Simulation summary

Formula & Space group & Case & Theory & Remark & Energy of substitution [eV] \\
\hline
palladium silver silicide Pd$_5$AgSi & P4/mmm, tetragonal & Cd substitutional on Ag, 1 out of 4 & rev-vdW-DF2 & doubtful: it includes the strain energy of another functional's geometry & -0.89 \\
intermetallic MgHfZn$_2$ & Fm$\bar{3}$m, cubic & In substitutional on Zn, 1 out of 16 & r²SCAN & - & 0.55 \\
Hg$_3$Se$_2$Te & Cc, monoclinic & As substitutional on Te, 1 out of 6 & SG4 & doubtful: it includes the strain energy of another functional's geometry & 0.95 \\
intermetallic BaMg$_2$Ga$_6$ & Immm, orthorhombic & K substitutional on Ba, 1 out of 4 & WC & doubtful: it includes the strain energy of another functional's geometry & 1.48 \\
L12 Ni$_3$Si & - & Li substitutional on Ni, 1 out of 24 & HSE & - & 0.01 \\
La3Pt4Ga4 & C2/m & Ni substituting for Pt (6-fold site), 1 in 12 & optB88-vdW & doubtful: it includes the strain energy of another functional's geometry & 1.22 \\
hafnium tantalum vanadium germanide HfTaV$_2$Ge$_2$ & P4mm, tetragonal & Ti substitutional on Hf, 1 out of 4 & HSE & - & 0.18 \\
wolframite-type VInO$_4$ & P2/c, monoclinic & Sb substitutional on In, 1 out of 4 & TM & doubtful: it includes the strain energy of another functional's geometry & 1.05 \\
Pd & - & Ti at a substitutional site, 1 out of 27 & r²SCAN & - & -3.55 \\
manganese tin germanide Mn$_3$SnGe$_2$ & P6/mmm, hexagonal & Cd substitutional on Sn, 1 out of 6 & AM05 & doubtful: it includes the strain energy of another functional's geometry & 1.52 \\
Ga$_3$In$_5$Te$_2$Se$_6$ & P1, triclinic & Cd substitutional on In (site 1 of 5), 1 out of 10 & PET-OMAD-S+D3(BJ) (machine-learned potential) & - & 0.42 \\
scandium iron carbide Sc$_3$FeC$_3$ & Cmcm, orthorhombic & Pt substitutional on Fe, 1 out of 4 & r²SCAN & - & -0.24 \\